According to r²SCAN ΔSCF, a Zn vacancy paired with interstitial H in zinc-blende ZnSe (F-43m) (charge -1, atom: Se with 3 Zn at 2.39 to 2.40 Å, 2.3 Å from the defect) (remark: such values missed their lab check, which had only other elements) has a core-level Se 3d binding-energy shift (relative to the perfect crystal) of -0.98 eV, an initial-state part of the Se 3d shift (relative to the perfect crystal) of -1.01 eV and a final-state (screening) part of the Se 3d shift (relative to the perfect crystal) of 0.03 eV.